Simulation summary

Formula	System	Theory	Remark	Initial-state Ga 1s core-level shift (CLS) from the mean Ga binding energy in the defect-free film [eV]	Initial-state contribution to the Ga 1s binding energy shift, referenced to the same atom with no defect present [eV]
amorphous mixed oxide of indium, gallium and zinc in the atomic proportions 1:2:1	Ga atom (bonded to 5 O; 3.76 Å from the defect) at an O vacancy (charge 0; the missing O was bonded to 1 In and 2 Ga; nearest metals Ga at 1.4 Å, Ga at 1.5 Å, In at 3.3 Å, In at 3.4 Å and Ga at 3.5 Å)	r²SCAN	not checked against measurements; a learned potential made the glass; includes a lasting rearrangement of the glass; with the core hole its sign may differ	-0.35	0.13
amorphous mixed oxide of indium, gallium and zinc in the atomic proportions 2:3:1	Ga atom (neighbours O at 1.83, 1.86 and 1.89 Å; H at 1.62 Å; nearest metal Ga at 2.81 Å; 1.62 Å from the defect) at an O vacancy with one H 3.4 Å away (charge -1; as H on metal; the missing O was bonded to 2 In, 1 Ga and 1 Zn; the metals nearest to the vacant site are In at 1.5 Å, In at 1.8 Å, In at 2.6 Å, In at 2.8 Å and Ga at 3.4 Å)	r²SCAN	not checked against measurements; a learned potential made the glass; metals trap two of the electrons, and in HSE06 such forms are almost never as stable as charge +1; without the cell's charged background, about 0.2 eV higher per unit of positive charge; with the core hole its sign may differ	0.07	0.24
Ga2O3 (amorphous)	Ga atom (bonded to 4 O; 2.85 Å from the defect) at an O vacancy holding one H (charge -1; as H on metal; the missing O was bonded to 3 Ga; nearest metals Ga at 1.4 Å, Ga at 1.5 Å, Ga at 2.6 Å, Ga at 2.8 Å and Ga at 3.4 Å)	r²SCAN	not checked against measurements; a learned potential made the glass; the structure isn't a minimum in HSE06; metals trap two of the electrons; without the cell's charged background, about 0.2 eV higher per unit of positive charge; with the core hole its sign may differ	0.30	-0.04
amorphous gallium-zinc oxide (5:1 Ga:Zn)	Ga atom (bonded to 5 O; 3.51 Å from the defect) at interstitial H (charge -1; as a hydroxyl; nearest metals Zn at 2.5 Å, Ga at 2.5 Å, Ga at 2.6 Å, Ga at 2.6 Å and Ga at 2.8 Å)	r²SCAN	not checked against measurements; a learned potential made the glass; metals trap two of the electrons; without the cell's charged background, about 0.2 eV higher per unit of positive charge; with the core hole its sign may differ	-0.27	-0.13
amorphous gallium-zinc oxide (2:1 Ga:Zn)	Ga atom (bonded to 4 O; to 5 O without the defect; 2.41 Å from the defect) at an O vacancy with one H 2.2 Å away (charge -1; as H on metal; the missing O was bonded to 2 Ga and 1 Zn; the metals nearest to the vacant site are Ga at 1.2 Å, Zn at 1.9 Å, Ga at 2.4 Å, Ga at 2.7 Å and Zn at 3.1 Å)	r²SCAN	not checked against measurements; a learned potential made the glass; metals trap two of the electrons; without the cell's charged background, about 0.2 eV higher per unit of positive charge; with the core hole its sign may differ	0.20	0.45
amorphous gallium-zinc oxide (1:1 Ga:Zn)	Ga atom (bonded to 4 O; 3.24 Å from the defect) at an O vacancy holding one H (charge +1; as H on metal; the missing O was bonded to 1 Ga and 2 Zn; nearest metals Zn at 2.0 Å, Ga at 2.1 Å, Zn at 2.3 Å, Ga at 2.9 Å and Ga at 3.2 Å)	r²SCAN	not checked against measurements; a learned potential made the glass; without the cell's charged background, about 0.2 eV higher per unit of positive charge; with the core hole its sign may differ	0.08	0.06
amorphous In-Ga oxide (In:Ga = 1:5)	Ga atom (bonded to 5 O; 2.52 Å from the defect) at interstitial H (charge +1; as a hydroxyl; nearest metals Ga at 2.3 Å, Ga at 2.5 Å, In at 2.5 Å, Ga at 2.6 Å and Ga at 3.0 Å)	r²SCAN	not checked against measurements; a learned potential made the glass; without the cell's charged background, about 0.2 eV higher per unit of positive charge; with the core hole its sign may differ	-0.01	0.05
amorphous In-Ga-Zn oxide (In:Ga:Zn = 2:1:2)	Ga atom (bonded to 4 O and 1 H; to 5 O without the defect; 1.56 Å from the defect) at an O vacancy holding one H (charge -1; as H on metal; the missing O was bonded to 2 In and 1 Ga; nearest metals Ga at 1.6 Å, In at 1.6 Å, In at 2.8 Å, Ga at 3.2 Å and Zn at 3.5 Å)	r²SCAN	not checked against measurements; a learned potential made the glass; it may ionize in a larger cell; metals trap two of the electrons, and in HSE06 such forms are almost never as stable as charge +1; without the cell's charged background, about 0.2 eV higher per unit of positive charge; with the core hole its sign may differ	0.15	0.50